Computed values

- monoclinic ZrO2, point defect Ni_Zr, charge +2, spin 1, about C1 symmetry, nucleus: O with 3 Zr at 2.06 to 2.14 Å, 4.73 Å from the atom with the most spin: PBEsol on HSE06 geometries (remark: a lower, rearranged state exists) isotropic part of the ¹⁷O hyperfine tensor -3.09 MHz, axial component of the ¹⁷O hyperfine tensor, (A∥ − A_iso)/2 -6.50 MHz, e²qQ/h for ¹⁷O -0.78 MHz, spin-up minus spin-down electron count in the atom's Voronoi cell 0.086 electrons
- low quartz (SiO2), Na_i-Ga_Si complex, charge +1, spin 1/2, about C1 symmetry, nucleus: O with 2 Si at 1.60 to 1.63 Å, 2.54 Å from the atom with the most spin: HSE06 (remark: HSE06, which gave the structure, may spread the hole too far) isotropic part of the ¹⁷O hyperfine tensor -12.7 MHz, axial component of the ¹⁷O hyperfine tensor, (A∥ − A_iso)/2 -12.3 MHz, e²qQ/h for ¹⁷O -4.99 MHz, EFG asymmetry parameter η 0.26, spin-up minus spin-down electron count in the atom's Voronoi cell 0.066 electrons, s-orbital spin population in the atom's PAW sphere 0.002 electrons
- monoclinic HfO2 (P21/c), Tc on Hf's site, charge +2, spin 1/2, about C1 symmetry, nucleus: O with 1 Tc at 1.98 Å and 2 Hf at 2.10 to 2.12 Å, 1.98 Å from the atom with the most spin: DD-PBE0 on HSE06 geometries isotropic part of the ¹⁷O hyperfine tensor -0.14 MHz, axial component of the ¹⁷O hyperfine tensor, (A∥ − A_iso)/2 -4.78 MHz, e²qQ/h for ¹⁷O -5.27 MHz, spin-up minus spin-down electron count in the atom's Voronoi cell 0.013 electrons
- rutile TiO2 (P4_2/mnm), F_O-F_O complex, charge +1, spin 1/2, about C1 symmetry, nucleus: O with 3 Ti at 1.88 to 2.03 Å, 2.03 Å from the atom with the most spin: PBEsol on HSE06 geometries (remark: this charge is never the stable one) isotropic part of the ¹⁷O hyperfine tensor 3.84 MHz, axial component of the ¹⁷O hyperfine tensor, (A∥ − A_iso)/2 -1.74 MHz, spin-up minus spin-down electron count in the atom's Voronoi cell 0.010 electrons
- alpha-Al2O3, Ga_Al-C_Al complex, charge 0, spin 1/2, about C1 symmetry, nucleus: O with 4 Al at 1.84 to 1.97 Å, 2.57 Å from the atom with the most spin: PBEsol on HSE06 geometries (remark: this charge is never the stable one) isotropic part of the ¹⁷O hyperfine tensor -6.20 MHz, axial component of the ¹⁷O hyperfine tensor, (A∥ − A_iso)/2 -2.74 MHz, e²qQ/h for ¹⁷O 2.44 MHz, spin-up minus spin-down electron count in the atom's Voronoi cell 0.019 electrons
- β-Ga2O3, V_Ga-S_O complex, charge 0, spin 1/2, on the Ga site with 4 O at a mean 1.84 Å and the O site with 3 Ga at a mean 1.87 Å, about C1 symmetry, nucleus: O with 1 S at 1.60 Å and 1 Ga at 2.02 Å, 1.6 Å from the atom with the most spin: PBEsol on HSE06 geometries (remark: a lower, rearranged state exists) isotropic part of the ¹⁷O hyperfine tensor -16.0 MHz, axial component of the ¹⁷O hyperfine tensor, (A∥ − A_iso)/2 -20.5 MHz, e²qQ/h for ¹⁷O -9.42 MHz, spin-up minus spin-down electron count in the atom's Voronoi cell 0.121 electrons
- HfSiO4 (I41/amd), Fe on Hf's site, charge -1, spin 5/2, about D2d symmetry, nucleus: O with 1 Si at 1.63 Å and 2 Hf at 2.12 to 2.27 Å, 4.49 Å from the atom with the most spin, mean of 4 alike: HSE06 isotropic part of the ¹⁷O hyperfine tensor -0.41 MHz, axial component of the ¹⁷O hyperfine tensor, (A∥ − A_iso)/2 -0.25 MHz, e²qQ/h for ¹⁷O -2.92 MHz, EFG asymmetry parameter η 0.87, spin-up minus spin-down electron count in the atom's Voronoi cell 0.005 electrons, net p-electron spin within the atom's projector augmented-wave sphere 0.004 electrons
- hexagonal La2O3, Si_La-N_O complex, charge +1, spin 1/2, on the O site with 6 La at a mean 2.73 Å, about Cs symmetry, nucleus: O with 1 Si at 1.65 Å and 3 La at 2.67 to 2.82 Å, 3.15 Å from the atom with the most spin, mean of 2 alike: HSE06 (remark: this charge is never the stable one) isotropic part of the ¹⁷O hyperfine tensor -4.63 MHz, axial component of the ¹⁷O hyperfine tensor, (A∥ − A_iso)/2 -2.50 MHz, e²qQ/h for ¹⁷O -3.15 MHz, EFG asymmetry parameter η 0.16, spin-up minus spin-down electron count in the atom's Voronoi cell 0.016 electrons, s-orbital spin population in the atom's PAW sphere 0.001 electrons
- cubic Y2O3, V_O-Ge_Y complex, charge -2, spin 1/2, on the Y site with 6 O at a mean 2.28 Å, about C1 symmetry, nucleus: O with 4 Y at 2.27 to 2.36 Å, 3.7 Å from the atom with the most spin: DD-PBE0 on HSE06 geometries isotropic part of the ¹⁷O hyperfine tensor -8.32 MHz, axial component of the ¹⁷O hyperfine tensor, (A∥ − A_iso)/2 -2.68 MHz, e²qQ/h for ¹⁷O 0.78 MHz, spin-up minus spin-down electron count in the atom's Voronoi cell 0.034 electrons
- 4H-SiC, O_i-Be_Si complex, 4H polytype, charge -1, spin 1/2, on the quasi-cubic site of Si, about Cs symmetry, nucleus: O with 1 C at 1.36 Å, 1 Si at 1.67 Å and 1 Be at 1.78 Å, part of the defect, 1.36 Å from the atom with the most spin: HSE06 isotropic part of the ¹⁷O hyperfine tensor -13.6 MHz, axial component of the ¹⁷O hyperfine tensor, (A∥ − A_iso)/2 -16.6 MHz, e²qQ/h for ¹⁷O 8.37 MHz, EFG asymmetry parameter η 0.64, spin-up minus spin-down electron count in the atom's Voronoi cell 0.084 electrons, s-orbital spin population in the atom's PAW sphere 0.002 electrons
- MgO (Fm-3m), Ga on Mg's site next to Sc on Mg's site, charge +1, spin 1/2, about C2v symmetry, nucleus: O with 4 Mg at 2.02 to 2.14 Å and 1 Sc at 2.10 Å, 2.36 Å from the atom with the most spin, mean of 2 alike: PBEsol on HSE06 geometries (remark: this charge is never the stable one) isotropic part of the ¹⁷O hyperfine tensor -108 MHz, axial component of the ¹⁷O hyperfine tensor, (A∥ − A_iso)/2 -11.3 MHz, e²qQ/h for ¹⁷O 0.53 MHz, spin-up minus spin-down electron count in the atom's Voronoi cell 0.086 electrons
- tetragonal TiSrO3 (I4/mcm), point defect Pd_Ti, charge -1, spin 1/2, about C1 symmetry, nucleus: O with 1 Ti at 1.88 Å, 1 Pd at 2.01 Å and 4 Sr at 2.67 to 2.86 Å, 2.01 Å from the atom with the most spin: PBEsol on HSE06 geometries (remark: some of the distortion may be the host's own) isotropic part of the ¹⁷O hyperfine tensor -19.9 MHz, axial component of the ¹⁷O hyperfine tensor, (A∥ − A_iso)/2 -3.73 MHz, e²qQ/h for ¹⁷O -4.78 MHz, spin-up minus spin-down electron count in the atom's Voronoi cell 0.022 electrons